First-principles data

Calculations on an O vacancy near the interface of SiO2 on the polar faces of Al0.25Ga0.75N (1.4 Å into the amorphous SiO2 from interface 1, the metal face, (0001), of Al0.25Ga0.75N against SiO2, at a site bonded to 1 Ga + 2 Si) with HSE06 hybrid DFT (remark: one site in one model; includes a wider rearrangement of the stack; not converged with the cell's size; this method missed its lab check) yield an ε(+2/0) − E_VBM, Al0.25Ga0.75N of 2.82 eV, a conduction band minimum of Al0.25Ga0.75N minus the (+2/0) charge transition level of 0.90 eV, a trap energy ET − EV for the +2/0 transition, with respect to the a-SiO2 valence band of 3.82 eV, an EC − Et (+2/0, a-SiO2) of 3.65 eV, an ε(0/-2) − E_VBM, Al0.25Ga0.75N of 3.35 eV and a conduction band minimum of Al0.25Ga0.75N minus the (0/-2) charge transition level of 0.37 eV. Calculations on O on N's site with added H near the interface of Al2O3 on Al0.25Ga0.75N(0001) (3.6 Å into the Al0.25Ga0.75N from interface 1, the Ga face, (0001), of Al0.25Ga0.75N against Al2O3) with HISS (remark: one site in one model; the same calculation in HSE06 missed its lab check) yield an ε(+2/0) − E_VBM, Al0.25Ga0.75N of 2.72 eV. With TASK, we obtain for a nitrogen dangling bond with two Si neighbours and one Ga neighbour plus an added F atom, near the interface of Si3N4 grown on the polar faces of Al0.25Ga0.75N (amorphous Si3N4 on Al0.25Ga0.75N(0001) (metal polarity), interface 1, 1.3 Å into the Si3N4) (remark: one site in one model; a lower structure may be missing; the passivant doesn't stay bonded at the defect; the defect moves or rebonds away from this site; the same calculation in HSE06 missed its lab check) an ε(-1/-2) − E_VBM, Al0.25Ga0.75N of 1.13 eV.